Simulation summary

LAK run on cubic CaTiO3 [Pm-3m], at p = 1.5 GPa finished: calculated smallest direct gap = 3.038 eV; vs experiment: CaTiO3 (orthorhombic perovskite, Pnma) at ambient pressure: smallest direct gap 3.5 eV (Gamma-Gamma, approximate)
GW (G0W0@PBE) run on KNa2AgO2 [I4mm] finished: calculated smallest direct gap = 4.043 eV
r2SCAN run on WMoS4, sheet, +1% biaxial strain in its plane finished: calculated smallest direct gap = 1.700 eV
HSE03 run on ordered Cd0.75Zn0.25S0.5Se0.5 [Cm] finished: calculated smallest direct gap = 1.748 eV